Calculated properties

Crystal & Space group & Case & Method & Remark & Result \\
\hline
Al$_5$Co$_2$Ir$_2$Ni & P1 & P1 configuration & r2SCAN+rVV10 & doubtful: it includes the strain energy of another functional's geometry & energy of formation -0.74 eV per atom \\
ordered WSSe$_{0.5}$Te$_{0.5}$ & - & nanosheet & r2SCAN+rVV10 & doubtful & ionization potential 5.67 eV \\
Al$_2$CoO$_8$Se & Cmmm & same cell size and shape as CoAl$_2$TeO$_8$ & HSE06 & - & largest spin moment on one atom 0.911 μB \\
Ag$_3$HgTi$_4$Zr$_4$ & I4mm & - & SevenNet-l3i5 (machine-learned potential) & - & energy of formation -0.11 eV per atom \\
PPd$_3$Pt & C2/m & under biaxial strain of +1% in the (001) plane & PET-MAD-S 1.6 (machine-learned potential) & - & volume 15.4 Å³ per atom \\
ordered Ca$_2$Cu$_4$Sn$_{0.5}$Ge$_{0.5}$As$_3$ & I$\bar{4}$2m & - & HSE06 & - & calculated band gap 0.00 eV \\
Nb2Co3Si & P63/mmc & - & PBEsol & doubtful: two programs disagree under PBEsol & density of states within about 0.4 eV of the Fermi level 1.121 states/eV per atom \\
BPbZr$_2$ & R$\bar{3}$m & - & TASK & - & density of states within about 0.2 eV of the Fermi level 0.269 states/eV per atom; mean Fermi velocity 7.019 10⁵ m/s \\
B$_2$C$_2$La$_3$N$_2$ & C2/m & - & MACE-MPA-0 (machine-learned potential) & - & volume 16.0 Å³ per atom \\
Li$_2$Se$_3$Si & Cc & - & LDA & - & volume 21.8 Å³ per atom \\
LiLuRhSb & F-43m & - & SevenNet-0 (machine-learned potential) & - & shear modulus (Hill average) 20.88 GPa; Young's modulus (Hill average) 59.02 GPa; elastic constant C11 121.1 GPa; elastic constant C12 110.5 GPa; elastic constant C44 47.06 GPa; Poisson's ratio (Hill average) 0.414 \\
ordered NaIn$_{0.5}$Ga$_{0.5}$Te$_2$ & Amm2 & - & LMBJ & - & mean electron mass 0.26 electron masses \\
Al$_2$GeIn$_2$MgSe$_8$ & Cm & - & MACE-MPA-0 (machine-learned potential) & without LO-TO splitting & top optical phonon 290 cm⁻¹ \\
YScCTe & P63mc & - & HSE06 & - & lowest optical phonon at the zone centre (negative if imaginary) 76.75 cm⁻¹ \\
H4GeNBr3 & R3 & - & SevenNet-0+D3(BJ) (machine-learned potential) & - & shear modulus (Hill average) 3.50 GPa; Young's modulus (Hill average) 9.63 GPa; elastic constant C11 22.94 GPa; elastic constant C12 14.28 GPa; elastic constant C13 7.97 GPa; elastic constant C33 14.62 GPa \\
C6H4INO & P21 & - & HSE06+D3 & - & calculated band gap 2.49 eV \\